Simulation summary

r2SCAN meta-GGA gives a Zn atom (bonded to 4 O; 3.25 Å from the defect) at an O vacancy holding one H (charge -1; as H on metal; the missing O was bonded to 4 Zn; nearest metals Zn at 1.9 Å, Zn at 2.0 Å, Zn at 2.1 Å, Zn at 2.2 Å and Zn at 3.4 Å) in amorphous GaZnO_x (Ga/Zn = 1/5) (remark: not checked against measurements; a learned potential made the glass; it may ionize in a larger cell; metals trap two of the electrons, and in HSE06 such forms are almost never as stable as charge +1; without the cell's charged background, about 0.2 eV higher per unit of positive charge; with the core hole its sign may differ) an initial-state Zn 1s binding energy relative to the average for zinc in the defect-free film of -0.40 eV and a Zn 1s binding energy shift in the initial-state approximation, relative to the same atom without the defect of -0.04 eV.

r2SCAN meta-GGA predicts that a Zn atom (bonded to 4 O; 3.77 Å from the defect) at an O vacancy with one H 2.7 Å away (charge -1; as H on metal; the missing O was bonded to 4 Zn; the metals nearest to the vacant site are Zn at 1.6 Å, Zn at 1.7 Å, Zn at 1.7 Å, Zn at 2.8 Å and Zn at 3.1 Å) in amorphous In-Zn oxide (In:Zn = 1:5) (remark: not checked against measurements; a learned potential made the glass; metals trap two of the electrons, and in HSE06 such forms are almost never as stable as charge +1; without the cell's charged background, about 0.2 eV higher per unit of positive charge; with the core hole its sign may differ) has an initial-state Zn 1s binding energy relative to the average for zinc in the defect-free film of 0.30 eV and a Zn 1s binding energy shift in the initial-state approximation, relative to the same atom without the defect of 0.11 eV.

r2SCAN meta-GGA predicts that a Zn atom (bonded to 4 O; to 5 O without the defect; 2.32 Å from the defect) at an O vacancy (charge 0; the missing O was bonded to 3 In and 1 Zn; nearest metals In at 1.9 Å, Zn at 2.3 Å, In at 2.4 Å, In at 2.5 Å and Zn at 2.8 Å) in amorphous oxide with a metal composition of In:Ga:Zn = 2:1:3 (remark: not checked against measurements; a learned potential made the glass; it may ionize in a larger cell; with the core hole its sign may differ) has an initial-state Zn 1s binding energy relative to the average for zinc in the defect-free film of 0.28 eV and a Zn 1s binding energy shift in the initial-state approximation, relative to the same atom without the defect of 0.48 eV.

r2SCAN meta-GGA predicts that a Zn atom (bonded to 4 O; 2.03 Å from the defect) at an O vacancy (charge +2; the missing O was bonded to 5 Zn; nearest metals Zn at 2.0 Å, Zn at 2.1 Å, Zn at 2.1 Å, Zn at 2.5 Å and Zn at 2.5 Å) in amorphous InZnO_x (In/Zn = 1/2) (remark: not checked against measurements; a learned potential made the glass; includes a lasting rearrangement of the glass; without the cell's charged background, about 0.2 eV higher per unit of positive charge; with the core hole its sign may differ) has an initial-state Zn 1s binding energy relative to the average for zinc in the defect-free film of 0.01 eV and a Zn 1s binding energy shift in the initial-state approximation, relative to the same atom without the defect of -0.24 eV.